Simulation summary

1. (010) 180° DW in polar Pca21-phase Hf0.750Ce0.250O2, tetragonal order parameter reversed, polar layers in phase, local symmetry Pbca, one randomly generated arrangement with 168 sites: r2SCAN+rVV10 (remark: not checked against measurements) σDW -17 mJ/m², mean barrier for the wall to move one step, held flat (with oxygen crossing the cation plane) 363 mJ/m²
2. 180° polarization domain wall on (11-20) in wurtzite-structure SiC, inversion domain boundary of armchair type, +4% equibiaxial strain ⊥ c: PBEsol (remark: not checked against measurements) σDW 432.4 mJ/m², Peierls barrier of the domain wall per unit area 457.9 mJ/m², polarization change across the domain wall 351.0 μC/cm2